At the DFT (PBEsol) level, In2Ga3ScN6 (space group P3m1) (on the lattice of In2Ga3AlN6) shows a directional harmonic mean hole mass ⟨1/mh*⟩⁻¹ of 0.544 m0.
According to GLLB-SC, GeSiO4 (space group Cmmm, no. 65) (+3% uniaxial deformation along [100]) has a directional harmonic mean hole mass ⟨1/mh*⟩⁻¹ of 1.500 m0.
According to DFT (PBE), KNiPS4 (space group P42/mnm, no. 136) ((001) plane strained biaxially by +2%) (remark: doubtful) has a directional harmonic mean hole mass ⟨1/mh*⟩⁻¹ of 4.622 m0.
According to DFT (PBE), Si2CO6 (space group C2, no. 5) (-1% uniaxial deformation along [010]) has a directional harmonic mean hole mass ⟨1/mh*⟩⁻¹ of 2.801 m0, a ΔE vs. the undeformed cell of 0.545 meV atom⁻¹ and a uniaxial stress (+ tensile, − compressive) of -1.279 GPa.
At the DFT (PBE) level, Ca2TiSnO6 (space group Pmm2, no. 25) shows a directional harmonic mean hole mass ⟨1/mh*⟩⁻¹ of 1.626 m0.
At the r2SCAN+D3(BJ)-ATM level, ScInSiGeO7 (space group P1) (-2.4% biaxial strain in the (001) plane) shows a directional harmonic mean hole mass ⟨1/mh*⟩⁻¹ of 1.934 m0.
At the DFT (PBE) level, Al4MgZnO8 (space group F-43m, no. 216) ((111) plane strained biaxially by +2%) shows a directional harmonic mean hole mass ⟨1/mh*⟩⁻¹ of 1.010 m0, a ΔE vs. the undeformed cell of 9.423 meV atom⁻¹ and an average of the two in-plane principal stresses (tension taken as positive) of 7.761 GPa.
At the mBJ level, ScInGa2O6 (space group R3, no. 146) shows a directional harmonic mean hole mass ⟨1/mh*⟩⁻¹ of 2.540 m0.